First-principles data

Calculations on a surface Al atom (bonded to 3 O, and to N of the adsorbate; 0.4 Å above the adsorbate-free surface's top heavy atom) beside reacted SiH3(NiPr2) (split into C6H16NSi (on Al and O) and H (on Al)) on bare α-Al2O3(0001) (coverage 0.73 per nm²) with PBEsol ΔSCF on r²SCAN+rVV10 geometries (remark: its lab check passed, but had no case like this; its calibration, in a metal, may not carry over; other products may be lower) yield a binding energy Eb of the aluminum 2p3/2 level with respect to the vacuum level of the surface without adsorbates (calibrated to one measured line) of 78.82 eV.
With r²SCAN ΔSCF on r²SCAN+rVV10 geometries, we obtain for a surface Al atom (bonded to 6 Ru and 4 Al, and to Cl of the adsorbate; level with the adsorbate-free surface's top heavy atom) beside reacted SiH3Cl (split into SiH (on Ru), 2 × H (on Ru) and Cl (on Al and Ru)) on RuAl(110) (clean surface) (coverage 1.00 per nm²) (remark: its lab check passed, but had no case like this; its calibration, in a metal, may not carry over; other products may be lower) an Al 2p3/2 binding energy (referenced to the Fermi level, calibrated to one measured line) of 72.63 eV.
Calculations on a surface Al atom (bonded to 6 Ni and 3 Al, and to O of the adsorbate; level with the adsorbate-free surface's top heavy atom; one of 2 alike) beside reacted acetic acid (split into C2H3O (on Al and Ni) and OH (on Al and Ni)) on NiAl(110) (clean surface) (coverage 1.08 per nm²) with PBEsol ΔSCF on r²SCAN+rVV10 geometries (remark: its lab check passed, but had no case like this; its calibration, in a metal, may not carry over; other products may be lower) yield an Al 2p3/2 binding energy (referenced to the Fermi level, calibrated to one measured line) of 72.85 eV.
Calculations on a surface Al atom (bonded to 3 N, and to Cl of the adsorbate; level with the adsorbate-free surface's top heavy atom; Al-N 1.79 to 1.90 Å, Al-adsorbate Cl 2.32 Å; one of 2 alike) beside intact adsorbed TiCl4 on AlN(10-10) (clean surface) (coverage 1.08 per nm²) with r²SCAN ΔSCF on r²SCAN+rVV10 geometries (remark: its lab check passed, but had no case like this; partly dissociated, with a bond stretched by over 18%; its calibration, in a metal, may not carry over) yield a binding energy Eb of the aluminum 2p3/2 level with respect to the vacuum level of the surface without adsorbates (calibrated to one measured line) of 78.00 eV.
Calculations on an Al atom (bonded to 3 C, and to O of the surface) of intact adsorbed AlEt3 on half-monolayer (2×1) phase of O in triply coordinated sites on Mo(110) (coverage 0.89 per nm²) with PBEsol ΔSCF on r²SCAN+rVV10 geometries (remark: its lab check passed, but had no case like this; its calibration, in a metal, may not carry over; at best metastable, as a reacted form is lower) yield an Al 2p3/2 binding energy (referenced to the Fermi level, calibrated to one measured line) of 72.46 eV.
With RPBE ΔSCF on r²SCAN+rVV10 geometries, we obtain for a surface Al atom (bonded to 6 Al, and to N of the adsorbate; 0.5 Å above the adsorbate-free surface's top heavy atom) beside the adsorbed product of the step Hf(NMe2)4 → Hf(NMe2)3* + NMe2* on uncovered (111) face of aluminum (coverage 0.91 per nm²) (remark: its lab check passed, but had no case like this; the product may have lower forms) an Al 2p3/2 binding energy (referenced to the Fermi level, calibrated to one measured line) of 73.05 eV and an Al 2p3/2 core-level shift with respect to the substrate line of 0.40 eV.
Calculations on an Al atom (bonded to 3 N) of gaseous tris(dimethylamido)aluminium (Al(NMe2)3) (isolated molecule) with RPBE ΔSCF on r²SCAN+rVV10 geometries (remark: its lab check passed, but lacked some of these elements; its calibration, in a metal, may not carry over) yield an Al 2p3/2 binding energy (referenced to the vacuum level, calibrated to one measured line) of 78.60 eV.
Calculations on an Al atom (bonded to 3 C, and to O of the surface) of intact adsorbed AlEt3 on OH-terminated m-HfO2(-111) (terminal OH: 2.3 nm⁻², bridging OH: 2.3 nm⁻²) (coverage 0.76 per nm²) with HSE06 ΔSCF on r²SCAN+rVV10 geometries (remark: its lab check passed, but had no case like this; its calibration, in a metal, may not carry over; a bond of the surface opens) yield a binding energy Eb of the aluminum 2p3/2 level with respect to the vacuum level of the surface without adsorbates (calibrated to one measured line) of 77.27 eV.
With r²SCAN ΔSCF on r²SCAN+rVV10 geometries, we obtain for an Al atom (bonded to 3 C, and to O of the surface) of intact adsorbed AlEt3 on α-cristobalite SiO2(101) with 2.4 OSiMe3 and 2.4 OH per nm² (coverage 0.61 per nm²) (remark: its lab check passed, but had no case like this; one of several forms of this termination; its calibration, in a metal, may not carry over) a binding energy Eb of the aluminum 2p3/2 level with respect to the vacuum level of the surface without adsorbates (calibrated to one measured line) of 76.89 eV.
Calculations on an Al atom (in AlCl2H5HfN3; bonded to 2 N and 2 Cl) of the adsorbed product of the step Hf-N-H* + AlCl3 → Hf-N-AlCl2* + HCl (earlier: HfCl4 binds at N-H and loses Cl as HCl, then NH3 replaces the grafted group's Cl with NH2, releasing HCl (three times)) on NH2/NH-terminated β-Si3N4(0001) with 6.0 NH2 nm⁻² and 6.0 NH nm⁻² (coverage 0.67 per nm²) with r²SCAN ΔSCF on r²SCAN+rVV10 geometries (remark: its lab check passed, but had no case like this; its calibration, in a metal, may not carry over; the product may have lower forms) yield a binding energy Eb of the aluminum 2p3/2 level with respect to the vacuum level of the surface without adsorbates (calibrated to one measured line) of 77.47 eV.
With HSE06 ΔSCF on r²SCAN+rVV10 geometries, we obtain for an Al atom (in C2H6Al; bonded to 2 C, and to Cl of the surface) of reacted AlMe3 (split into C2H6AlCl (with Cl from the slab, with no bond to the surface) and CH3 (on Si)) on Si(100)-(2×1), with one Cl on each dimer atom (coverage 0.85 per nm²) (remark: its lab check passed, but had no case like this; its calibration, in a metal, may not carry over; other products may be lower) a binding energy Eb of the aluminum 2p3/2 level with respect to the vacuum level of the surface without adsorbates (calibrated to one measured line) of 79.33 eV.
With r²SCAN ΔSCF on r²SCAN+rVV10 geometries, we obtain for an Al atom (in C3H9AlN; bonded to N, and to O and 2 Ru of the surface) of reacted AlH3(NMe3) (split into C3H11AlN (on O and Ru) and H (on Ru)) on Ru(0001) with a quarter monolayer of atomic oxygen adsorbed at hcp hollows in a (2×2) arrangement (coverage 0.99 per nm²) (remark: its lab check passed, but had no case like this; its calibration, in a metal, may not carry over; other products may be lower) an Al 2p3/2 binding energy (referenced to the Fermi level, calibrated to one measured line) of 72.95 eV.